{"formula": "CdHgTe2", "sg": "P-6m2, hexagonal", "case": "external pressure of 2 GPa", "xc": "GGA-PBE", "average vF [10⁵ m/s]": 3.529}